Task: estimate the PBE result for Ca2FeClF6 (P4/mmm).
Answer: PBE magnetic polarization μ_0M 0.00 T

Task: estimate the PBE result for CuAu-I-type platinum manganese.
Answer: PBE magnetic polarization μ_0M 0.00 T

Task: estimate the PBE result for Heusler Ni2MnGe (Fm-3m).
Answer: PBE magnetic polarization μ_0M 0.96 T

Task: estimate the PBE result for Cs2AgMnTe4 (I-4m2).
Answer: PBE magnetic polarization μ_0M 0.00 T

Task: estimate the PBE result for KBiFe2O5 (P4/mmm).
Answer: PBE magnetic polarization μ_0M 0.00 T